| formula | symmetry | system | method | result |
|---|---|---|---|---|
| DyAu₂Al₂ (100) | P4/nmm | thickness t = 4.3 Å | PBEsol+U | density of states within about 0.2 eV of the Fermi level 0.740 states/eV per atom; spin polarisation near the Fermi level 12.48 %; largest spin moment on one atom 5.023 μB |
| RuCu2Al6 | P-3m1 | (11-20) surface, 8.1 Å film | hybrid DFT (HSE06) | density of states within about 0.2 eV of the Fermi level 0.346 states/eV per atom |
| IrCo (0001) | R-3m | thickness t = 8.3 Å | hybrid DFT (HSE06) | density of states within about 0.2 eV of the Fermi level 0.343 states/eV per atom; spin polarisation near the Fermi level -20.47 %; largest spin moment on one atom 2.236 μB |
| RhPd8 | I4/mmm | (110) surface, 11.6 Å film | WC | density of states within about 0.2 eV of the Fermi level 2.272 states/eV per atom |